First-principles data

Formula, Case, Theory, Remark, Result
otherwise H-passivated Si(001)-2×1 surface, "reaction H2S(g) → SH* + H* (dissociative adsorption) at neighbouring atoms of two dimers in one row (bare Si and bare Si), 2.36 nm² slab cell", RPBE//r²SCAN+rVV10, not checked against measurements, E_ads before reaction (negative = bound) 0.04 eV; product energy referenced to the separated reactants -2.42 eV
Ge(100)-p(2×2) with tilted dimers and no adsorbates, "reaction WF6 → WF5* + F* (dissociative adsorption), 1.28 nm² slab cell", RPBE//r²SCAN+rVV10, not checked against measurements, "E_ads before reaction (negative = bound) 0.77 eV; product energy referenced to the separated reactants 0.35 eV; reaction energy for the lowest-energy site found, from separated reactants to product 0.16 eV"
OH-terminated α-cristobalite SiO2(101) with 4.9 OH nm⁻² as single silanols, "reaction O-WF3(OH)2* + H2O → O-WF2(OH)3* + HF (co-reactant's ligand exchange; following O-H* + WF6 → O-WF5* + HF and then O-WF5* + H2O → O-WF4(OH)* + HF and then O-WF4(OH)* + H2O → O-WF3(OH)2* + HF; the grafted W is bonded to one O of the surface), periodic cell with a 1.63 nm² cross section", HSE06-D3(BJ)//r²SCAN+rVV10 with a ωB97M-V cluster correction, not checked against measurements, adsorption energy E_ads of the reactant (negative = exothermic) -0.82 eV; reaction energy from separated reactants to separated products 0.41 eV; pre-desorption reaction energy E_rxn (vs. separated reactants) -0.10 eV; desorption energy E_des of the gaseous product 0.50 eV
β-Si3N4(0001) with 6.0 Cl and 6.0 NH per nm², "etch step (*N)2(*NH)SiCl + HCl(g) → (*N)(*NH)SiCl2 + *NH (HCl breaking the Si-N back bond (to *N)), 1.50 nm² cell", r²SCAN+rVV10, not checked against measurements, adsorption energy E_ads before reaction (negative = exothermic) -0.16 eV; energy of reaction from isolated reactants to product at the most favorable site sampled 0.95 eV